{"formula": "AgCu₅", "sg": "P4/mmm, #123", "case": "uniaxial strain ε = -0.75% along [110]", "xc": "WC", "volume [Å³/atom]": 12.2}
{"formula": "RbTl2NbSe4", "sg": "I-42m", "xc": "PBEsol", "volume [Å³/atom]": 31.2}
{"formula": "ordered CdS₀.₅Se₀.₅", "sg": "I4̄2d, #122", "xc": "B3LYP+SOC", "volume [Å³/atom]": 28.4}
{"formula": "TiV₂MoSe₆", "sg": "R3, #146", "xc": "r2SCAN", "remark": "doubtful", "volume [Å³/atom]": 20.4}
{"formula": "Mg2STe", "sg": "P3m1", "case": "+2.25% biaxial strain in the (0001) plane", "xc": "HSE06", "volume [Å³/atom]": 28.4}
{"formula": "Mg3SSe2", "sg": "P3m1", "xc": "HSE06", "volume [Å³/atom]": 25.0}
{"formula": "TiV₃C₄", "sg": "Pmm2, #25", "xc": "HSE06", "volume [Å³/atom]": 11.5}
{"formula": "CaTlInBr₂Cl₂", "sg": "Cm, #8", "xc": "PBEsol", "volume [Å³/atom]": 31.4}
{"formula": "Sc₆O", "sg": "P3̄1m, #162", "case": "pressure: 1.5 GPa", "xc": "MACE-MPA-0 (machine-learned potential)", "volume [Å³/atom]": 20.3}
{"formula": "Ba₂SbZnN", "sg": "P4/mmm, #123", "xc": "PBEsol", "volume [Å³/atom]": 27.4}
{"formula": "RbInSe", "sg": "Cmcm, #63", "xc": "HISS", "volume [Å³/atom]": 33.4}
{"formula": "ScIr₂In", "sg": "Fm3̄m, #225", "xc": "r2SCAN", "volume [Å³/atom]": 16.6}
{"formula": "CuAu₂Zn₃", "sg": "P4/mmm, #123", "xc": "PBEsol", "volume [Å³/atom]": 14.3}
{"formula": "BSi2As", "sg": "I-42d", "case": "at 3 GPa", "xc": "r²SCAN0", "volume [Å³/atom]": 15.6}
{"formula": "Ba₃SSe₂", "sg": "P3̄m1, #164", "xc": "vdW-DF3-opt2", "volume [Å³/atom]": 34.7}
{"formula": "AgZn2InSe4", "sg": "I-42m", "case": "-1.5% biaxial strain in the (001) plane", "xc": "SCAN0", "volume [Å³/atom]": 24.6}